1. LiSr4B3N6 in Im-3m: HSE computed direct band gap 4.17 eV, D_calc 3.82 g/cm3, E_hull (compound itself excluded from the hull) -35 meV/atom; vs observed: density = 3.797 g/cm³ (cubic, X-ray density)